At the binary-encounter-Bethe (BEB) theory on Hartree-Fock orbitals with an ωB97M-V threshold level, gaseous AlMe(SiMe3) (name: methyl(trimethylsilyl)aluminium) (remark: not checked against measurements) shows a total electron-impact ionization cross section at 8 eV of 0.577 Å², a total electron-impact ionization cross section at 10 eV of 1.31 Å², a total electron-impact ionization cross section at 12 eV of 2.23 Å², a total electron-impact ionization cross section at 15 eV of 4.16 Å², a total electron-impact ionization cross section at 20 eV of 8.76 Å² and a total electron-impact ionization cross section at 30 eV of 14.6 Å².
At the binary-encounter-Bethe (BEB) theory on Hartree-Fock orbitals with an ωB97M-V threshold level, gaseous Ta(NH2)3 (name: triamidotantalum) (remark: not checked against measurements; Hartree-Fock's electronic state may differ from DFT's) shows a total electron-impact ionization cross section at 8 eV of 1.10 Å², a total electron-impact ionization cross section at 10 eV of 1.99 Å², a total electron-impact ionization cross section at 12 eV of 2.95 Å², a total electron-impact ionization cross section at 15 eV of 4.58 Å², a total electron-impact ionization cross section at 20 eV of 7.26 Å² and a total electron-impact ionization cross section at 30 eV of 10.8 Å².
According to binary-encounter-Bethe (BEB) theory on Hartree-Fock orbitals with an ωB97M-V threshold, gaseous CdMe (name: methylcadmium) (remark: not checked against measurements) has a total electron-impact ionization cross section at 8 eV of 0.222 Å², a total electron-impact ionization cross section at 10 eV of 0.773 Å², a total electron-impact ionization cross section at 12 eV of 1.40 Å², a total electron-impact ionization cross section at 15 eV of 2.29 Å², a total electron-impact ionization cross section at 20 eV of 3.76 Å² and a total electron-impact ionization cross section at 30 eV of 5.95 Å².
According to binary-encounter-Bethe (BEB) theory on Hartree-Fock orbitals with an ωB97M-V threshold, gaseous Ru(dmae) (name: (2-dimethylaminoethoxo)ruthenium) (remark: not checked against measurements; Hartree-Fock's electronic state may differ from DFT's; a ground state's spin is unsure) has a total electron-impact ionization cross section at 8 eV of 0.338 Å², a total electron-impact ionization cross section at 10 eV of 1.24 Å², a total electron-impact ionization cross section at 12 eV of 2.42 Å², a total electron-impact ionization cross section at 15 eV of 4.51 Å², a total electron-impact ionization cross section at 20 eV of 8.69 Å² and a total electron-impact ionization cross section at 30 eV of 14.9 Å².
According to binary-encounter-Bethe (BEB) theory on Hartree-Fock orbitals with an ωB97M-V threshold, gaseous Co(PF3)2 (name: bis(trifluorophosphine)cobalt) (remark: not checked against measurements; its ionization threshold is unsure; Hartree-Fock's electronic state may differ from DFT's) has a total electron-impact ionization cross section at 8 eV of 0.0837 Å², a total electron-impact ionization cross section at 10 eV of 0.369 Å², a total electron-impact ionization cross section at 12 eV of 0.669 Å², a total electron-impact ionization cross section at 15 eV of 1.16 Å², a total electron-impact ionization cross section at 20 eV of 2.29 Å² and a total electron-impact ionization cross section at 30 eV of 5.92 Å².
According to binary-encounter-Bethe (BEB) theory on Hartree-Fock orbitals with an ωB97M-V threshold, gaseous RhCp (name: (cyclopentadienyl)rhodium) (remark: not checked against measurements; Hartree-Fock's electronic state may differ from DFT's) has a total electron-impact ionization cross section at 8 eV of 0.397 Å², a total electron-impact ionization cross section at 10 eV of 1.23 Å², a total electron-impact ionization cross section at 12 eV of 2.39 Å², a total electron-impact ionization cross section at 15 eV of 4.33 Å², a total electron-impact ionization cross section at 20 eV of 7.85 Å² and a total electron-impact ionization cross section at 30 eV of 12.8 Å².
At the binary-encounter-Bethe (BEB) theory on Hartree-Fock orbitals with an ωB97M-V threshold level, gaseous GaMe(hfac) (name: (hexafluoroacetylacetonato)(methyl)gallium) (remark: not checked against measurements) shows a total electron-impact ionization cross section at 8 eV of 0.0908 Å², a total electron-impact ionization cross section at 10 eV of 0.306 Å², a total electron-impact ionization cross section at 12 eV of 0.526 Å², a total electron-impact ionization cross section at 15 eV of 1.16 Å², a total electron-impact ionization cross section at 20 eV of 3.53 Å² and a total electron-impact ionization cross section at 30 eV of 9.54 Å².
At the binary-encounter-Bethe (BEB) theory on Hartree-Fock orbitals with an ωB97M-V threshold level, gaseous Ru(CO)2(NH3) (name: amminedicarbonylruthenium) (remark: not checked against measurements; Hartree-Fock's electronic state may differ from DFT's) shows a total electron-impact ionization cross section at 8 eV of 0.337 Å², a total electron-impact ionization cross section at 10 eV of 1.10 Å², a total electron-impact ionization cross section at 12 eV of 2.15 Å², a total electron-impact ionization cross section at 15 eV of 3.51 Å², a total electron-impact ionization cross section at 20 eV of 6.05 Å² and a total electron-impact ionization cross section at 30 eV of 10.3 Å².
At the binary-encounter-Bethe (BEB) theory on Hartree-Fock orbitals with an ωB97M-V threshold level, gaseous IrCp(NCMe) (name: (acetonitrile)(cyclopentadienyl)iridium) (remark: not checked against measurements; Hartree-Fock's electronic state may differ from DFT's) shows a total electron-impact ionization cross section at 8 eV of 1.11 Å², a total electron-impact ionization cross section at 10 eV of 2.53 Å², a total electron-impact ionization cross section at 12 eV of 4.33 Å², a total electron-impact ionization cross section at 15 eV of 6.94 Å², a total electron-impact ionization cross section at 20 eV of 11.8 Å² and a total electron-impact ionization cross section at 30 eV of 18.8 Å².
At the binary-encounter-Bethe (BEB) theory on Hartree-Fock orbitals with an ωB97M-V threshold level, gaseous Mo(NH3) (name: amminemolybdenum) (remark: not checked against measurements; Hartree-Fock's electronic state may differ from DFT's; a ground state's spin is unsure) shows a total electron-impact ionization cross section at 8 eV of 1.28 Å², a total electron-impact ionization cross section at 10 eV of 2.57 Å², a total electron-impact ionization cross section at 12 eV of 3.81 Å², a total electron-impact ionization cross section at 15 eV of 5.27 Å², a total electron-impact ionization cross section at 20 eV of 7.06 Å² and a total electron-impact ionization cross section at 30 eV of 9.16 Å².
According to binary-encounter-Bethe (BEB) theory on Hartree-Fock orbitals with an ωB97M-V threshold, gaseous In(iPr)2 (name: diisopropylindium) (remark: not checked against measurements) has a total electron-impact ionization cross section at 8 eV of 0.380 Å², a total electron-impact ionization cross section at 10 eV of 1.13 Å², a total electron-impact ionization cross section at 12 eV of 1.91 Å², a total electron-impact ionization cross section at 15 eV of 3.79 Å², a total electron-impact ionization cross section at 20 eV of 8.29 Å² and a total electron-impact ionization cross section at 30 eV of 14.7 Å².
At the binary-encounter-Bethe (BEB) theory on Hartree-Fock orbitals with an ωB97M-V threshold level, gaseous Mo(NtBu)2Cl (name: bis(tert-butylimido)chloromolybdenum) (remark: not checked against measurements; Hartree-Fock's electronic state may differ from DFT's) shows a total electron-impact ionization cross section at 8 eV of 0.0311 Å², a total electron-impact ionization cross section at 10 eV of 0.441 Å², a total electron-impact ionization cross section at 12 eV of 1.09 Å², a total electron-impact ionization cross section at 15 eV of 3.60 Å², a total electron-impact ionization cross section at 20 eV of 10.4 Å² and a total electron-impact ionization cross section at 30 eV of 20.6 Å².
According to binary-encounter-Bethe (BEB) theory on Hartree-Fock orbitals with an ωB97M-V threshold, gaseous Si(NMe2)3(NEtMe) (name: tris(dimethylamino)(ethylmethylamino)silane) (remark: not checked against measurements) has a total electron-impact ionization cross section at 8 eV of 0.0455 Å², a total electron-impact ionization cross section at 10 eV of 0.619 Å², a total electron-impact ionization cross section at 12 eV of 1.76 Å², a total electron-impact ionization cross section at 15 eV of 4.30 Å², a total electron-impact ionization cross section at 20 eV of 11.7 Å² and a total electron-impact ionization cross section at 30 eV of 23.4 Å².
According to binary-encounter-Bethe (BEB) theory on Hartree-Fock orbitals with an ωB97M-V threshold, gaseous Mo(C6H6)(CO) (name: (benzene)(carbonyl)molybdenum) (remark: not checked against measurements; Hartree-Fock's electronic state may differ from DFT's) has a total electron-impact ionization cross section at 8 eV of 0.719 Å², a total electron-impact ionization cross section at 10 eV of 2.19 Å², a total electron-impact ionization cross section at 12 eV of 3.72 Å², a total electron-impact ionization cross section at 15 eV of 6.10 Å², a total electron-impact ionization cross section at 20 eV of 10.3 Å² and a total electron-impact ionization cross section at 30 eV of 16.5 Å².
According to binary-encounter-Bethe (BEB) theory on Hartree-Fock orbitals with an ωB97M-V threshold, gaseous W(CO)2(N2) (name: dicarbonyl(dinitrogen)tungsten) (remark: not checked against measurements; Hartree-Fock's electronic state may differ from DFT's) has a total electron-impact ionization cross section at 8 eV of 0.133 Å², a total electron-impact ionization cross section at 10 eV of 1.33 Å², a total electron-impact ionization cross section at 12 eV of 2.46 Å², a total electron-impact ionization cross section at 15 eV of 3.81 Å², a total electron-impact ionization cross section at 20 eV of 6.29 Å² and a total electron-impact ionization cross section at 30 eV of 10.4 Å².
According to binary-encounter-Bethe (BEB) theory on Hartree-Fock orbitals with an ωB97M-V threshold, gaseous B(vinyl)2 (name: divinylboron) (remark: not checked against measurements) has a total electron-impact ionization cross section at 8 eV of 0.403 Å², a total electron-impact ionization cross section at 10 eV of 0.821 Å², a total electron-impact ionization cross section at 12 eV of 1.36 Å², a total electron-impact ionization cross section at 15 eV of 2.55 Å², a total electron-impact ionization cross section at 20 eV of 4.89 Å² and a total electron-impact ionization cross section at 30 eV of 8.44 Å².